Zn3HgSb8 (P2_1) by HSE -> calculated smallest direct gap 1.02 eV
KGa2N5 (Cmc2_1) by HSE -> calculated smallest direct gap 3.21 eV
V3Ni2AgCa2O12 (P2_1/c) by r2SCAN+U -> calculated smallest direct gap 2.60 eV
BeZn3Se4 (R3m) by HSE -> calculated smallest direct gap 2.83 eV
InZn2OF5 (Pmn2_1) by HSE -> calculated smallest direct gap 4.12 eV
Se2O5 (P2_1/c) by HSE06+D3 -> calculated smallest direct gap 4.78 eV, ρ 3.72 g/cm3, decomposition energy ΔEd (compound minus competing phases) 83 meV/atom
InZnAsTe (R3m) by HSE -> calculated smallest direct gap 1.02 eV
MgS (P6_3/mmc) by r2SCAN+rVV10 -> calculated smallest direct gap 3.60 eV
La2InO2 (I4/mmm) by HSE -> calculated smallest direct gap 0.18 eV
Al4InAs5 (I-4m2) by HSE -> calculated smallest direct gap 2.04 eV, calculated band gap with SOC 1.88 eV
GaLaN2 (Pmmn) by r²SCAN -> calculated smallest direct gap 1.30 eV
CaV4O11 (C2/m) by HSE -> calculated smallest direct gap 3.71 eV